{"formula": "ZrSeTe", "sg": "C2/m", "case": "+1.6% uniaxial deformation along [100]", "xc": "DFT-LDA", "density of states within about 0.2 eV of the Fermi level [states/eV per atom]": 0.172}